Calculated properties

## bilayer of H-WSTe (S-W-Te from the bottom) on WSe2 sliding from AbA BaB to AbA CbC stacking, stacking listed bottom to top, anions in uppercase, layers strained to a common in-plane lattice constant
rev-vdW-DF2 results
remark: not checked against measurements; sensitive to the choice of valence shells
interlayer binding energy Eb (AbA BaB stacking): 22.54 meV Å⁻²
energy barrier for sliding out of AbA BaB stacking: 21.60 meV per unit cell
sliding energy barrier per unit area from AbA BaB stacking: 2.260 meV Å⁻²
barrier to interlayer slip out of AbA CbC stacking: 8.73 meV per unit cell
peak shear stress between the layers on leaving the AbA BaB registry: 506 MPa

## 6-layer stack of H-MoTe2 in AbA BcB AbA BcB AbA BcB stacking, anion positions in capital letters, lowest atomic plane first
LDA results
remark: not checked against measurements; the LDA lacks long-range dispersion
areal binding energy per interlayer interface: 13.62 meV Å⁻²

## 4-layer stack of InSe in AbbA BccB CbbC BaaB stacking, anion positions in capital letters, lowest atomic plane first
LDA results
remark: not checked against measurements; the LDA lacks long-range dispersion
areal binding energy per interlayer interface: 10.07 meV Å⁻²

## heterostructure of monolayer WS2 on polar monolayer CuBiP2S6, 2×2 on 1×1 supercell, polar layer strained to match, polarization pointing away from WS2, which sits on the Cu-free side
r²SCAN+rVV10 results
remark: not checked against measurements
binding energy per area between adjacent layers: 15.85 meV Å⁻²
interlayer separation measured between the facing planes of atoms: 3.320 Å
vacuum-to-vacuum electrostatic potential step (top minus bottom): -0.309 V
electron transfer to WS2 from the polar layer: 0.97 ×10¹² cm⁻²

## an antiparallel bilayer of PtS2 sliding from AbC AcB to AbC BaC stacking, at +2% biaxial strain, sites lettered from the bottom, anions in capitals
rev-vdW-DF2 results
remark: not checked against measurements; sensitive to the choice of valence shells
binding energy per area between adjacent layers: 21.22 meV Å⁻²
energy barrier for interlayer sliding: 27.53 meV per unit cell
barrier height per unit area along the sliding path: 2.429 meV Å⁻²
maximum shear stress along the interlayer sliding path: 590 MPa

## stack of 5 WS2 monolayers arranged as AbA BcB AbA BaB AbA, anion positions in capital letters, lowest atomic plane first
r²SCAN+rVV10 results
remark: not checked against measurements
areal binding energy per interlayer interface: 22.52 meV Å⁻²
ΔV (top vacuum − bottom vacuum): 1.1 mV
out-of-plane dipole moment per unit area P_2D (positive upward): 0.010 pC/m

## bilayer of WSSe (S-W-Se from the bottom) sliding from AbA BaB to AbA CbC stacking, anion positions in capital letters, lowest atomic plane first
optB86b-vdW results
remark: not checked against measurements; sensitive to the choice of valence shells
interlayer binding energy Eb (AbA BaB stacking): 25.27 meV Å⁻²
energy barrier for sliding out of AbA BaB stacking: 25.16 meV per unit cell
sliding energy barrier per unit area from AbA BaB stacking: 2.783 meV Å⁻²
barrier to interlayer slip out of AbA CbC stacking: 3.99 meV per unit cell
peak shear stress between the layers on leaving the AbA BaB registry: 595 MPa

## heterostructure of monolayer SnS2 on polar monolayer CuInP2Se6, √3×√3 SnS2 on the Cu-free side of the 1×1 polar layer, rotated 30°, polar layer strained to match and polarized away from the interface
r²SCAN+rVV10 results
remark: not checked against measurements
binding energy per area between adjacent layers: 16.04 meV Å⁻²
interlayer separation measured between the facing planes of atoms: 3.180 Å
vacuum-to-vacuum electrostatic potential step (top minus bottom): -0.477 V
electron transfer to SnS2 from the polar layer: 4.01 ×10¹² cm⁻²